Simulation summary

formula; symmetry; case; theory; remark; lowest H ion impact energy that can deliver the threshold recoil for any residual damage [eV]; lowest He ion impact energy that can deliver the threshold recoil for any residual damage [eV]; lowest B ion impact energy that can deliver the threshold recoil for any residual damage [eV]; lowest F ion impact energy that can deliver the threshold recoil for any residual damage [eV]; lowest Ar ion impact energy that can deliver the threshold recoil for any residual damage [eV]; lowest As ion impact energy that can deliver the threshold recoil for any residual damage [eV]
aluminum oxide (Al2O3); -; O PKA, corundum, CN = 4 (Al), 190 atoms, 0 K, PKA direction [1 -0.64 -0.36 -0.5], 54° off a PKA-to-ligand vector, impact parameter b = 0.7 Å to O 2.6 Å ahead; r2SCAN molecular dynamics; "this method missed its lab check in oxides; from the kinematics of one head-on collision with a free atom"; 139; 48.6; 32.3; 31.3; 38.1; 53.6
silicon nitride (Si3N4); -; N PKA, β-Si3N4 structure, PKA off the threefold axes with 3 Si neighbors, 182-atom supercell, 0 K, recoil direction ~3° from [-1010] and 55° from the direction to a bonded neighbor, impact parameter 0.5 Å with the N atom 4.1 Å ahead; r2SCAN molecular dynamics; "not checked against measurements; from the kinematics of one head-on collision with a free atom"; 65.5; 23.7; 16.7; 16.8; 21.3; 30.9
silicon dioxide (SiO2); -; O PKA, α-quartz type, PKA coordinated by 2 Si, 180-atom supercell, 0 K, recoil direction [-0.02 0.02 0.01 -1], 43° from the direction to a bonded neighbor, impact parameter 1.1 Å with the Si atom 1.2 Å ahead; r2SCAN molecular dynamics; "this method missed its lab check in oxides; from the kinematics of one head-on collision with a free atom"; 96.8; 33.7; 22.4; 21.8; 26.4; 37.2
silicon (Si); Fd-3m; Si PKA, 144-atom cell, T = 0 K, struck atom bound to 4 Si atoms, initial momentum tilted about 3° from [211] and 22° from the direction of a bonding partner, Si atom 2.2 Å forward along the recoil axis at a lateral offset of 0.9 Å; r2SCAN molecular dynamics; "not checked against measurements; may be too low, as the damage wasn't relaxed; from the kinematics of one head-on collision with a free atom"; 112; 34.3; 18.7; 15.6; 15.5; 18.9
ordered Si0.5Ge0.5; F-43m; Ge PKA, primary knock-on atom with 4 bonds to Si, initial velocity along [0.75 0.4 1], 54° from head-on with a bonded neighbor, aimed 1.3 Å wide of the Ge atom 3.7 Å ahead, 144-atom system at 0 K; r2SCAN molecular dynamics; "not checked against measurements; may depend on the cell's size, as an interstitial ended nearer an image of its vacancy; from the kinematics of one head-on collision with a free atom"; 439; 120; 52.5; 36.1; 25.9; 23.7
silicon carbide (SiC); F-43m; C PKA, primary knock-on atom with 4 bonds to Si, initial velocity along [0.17 -1 0.01], 48° from head-on with a bonded neighbor, aimed 0.7 Å wide of the C atom 4.3 Å ahead, 184-atom system at 0 K; r2SCAN molecular dynamics; "not checked against measurements; from the kinematics of one head-on collision with a free atom"; 68.9; 26.3; 19.8; 20.8; 27.7; 41.4
Ge; Fd-3m; recoiling Ge atom, bonded to 4 Ge, 144-atom cell at 0 K, kicked along [0.69 1 -0.38], 54° from pointing at a bonded neighbour, on a line that passes 1.3 Å from the Ge atom 4.5 Å ahead; r2SCAN molecular dynamics; "not checked against measurements; may depend on the cell's size, as an interstitial ended nearer an image of its vacancy; from the kinematics of one head-on collision with a free atom"; 481; 131; 57.6; 39.5; 28.4; 26.0
gallium(III) arsenide (GaAs); F-43m; As PKA, T = 0 K, 144 atoms, CN = 4 (Ga), initial velocity along [0.17 -1 0.01], 48° off the PKA→bonded neighbor vector, impact parameter b = 1.6 Å to Ga 4.4 Å ahead; r2SCAN molecular dynamics; "not checked against measurements; from the kinematics of one head-on collision with a free atom"; 286; 77.9; 34.0; 23.2; 16.5; 15.0
aluminum nitride (AlN); P6_3mc; N PKA, wurtzite phase, primary knock-on atom with 4 Al nearest neighbors, 192-atom simulation cell, T = 0 K, initial velocity along [-0.37 1 -0.63 0.32], 20° from the vector to a nearest neighbor, aimed 0.7 Å wide of the Al atom 1.8 Å ahead; r2SCAN molecular dynamics; "not checked against measurements; from the kinematics of one head-on collision with a free atom"; 149; 54.1; 38.0; 38.3; 48.6; 70.5
hafnia (HfO2); -; O PKA, monoclinic baddeleyite structure, axes a < b < c, β = 99°, bonded to 3 Hf, 192-atom cell at 0 K, kicked about 3° off the line of one of its bonds, away from that neighbour, 33° from pointing at a bonded neighbour, 112° from the c axis, on a line that passes 1.0 Å from the O atom 2.3 Å ahead; r2SCAN molecular dynamics; "this method missed its lab check in oxides; from the kinematics of one head-on collision with a free atom"; 127; 44.4; 29.5; 28.6; 34.8; 49.0
MgO; Fm-3m; recoiling O atom, bonded to 6 Mg, 184-atom cell at 0 K, kicked about 3° off [110], 44° from pointing at a bonded neighbour, on a line that passes 0.2 Å from the O atom 3.0 Å ahead; r2SCAN molecular dynamics; "this method missed its lab check in oxides; from the kinematics of one head-on collision with a free atom"; 88.3; 30.8; 20.5; 19.8; 24.1; 34.0
carbon (C); Fd-3m; C PKA, T = 0 K, 184 atoms, CN = 4 (C), initial velocity along [0.69 1 -0.38], 54° off the PKA→bonded neighbor vector, impact parameter b = 0.8 Å to C 4.3 Å ahead; r2SCAN molecular dynamics; "not checked against measurements; from the kinematics of one head-on collision with a free atom"; 157; 59.7; 44.9; 47.2; 63.0; 94.1